DFT results

Compound	Case	Theory	Remark	Entropy relative to the separated reactants at 298 K and 1 bar [J/(mol K)]
the reactant complex of the gas-phase oxidative addition RhCl3 + H2O → RhH(OH)Cl3	singlet	ωB97X-D3(BJ)	a ground state's spin is unsure	-144.3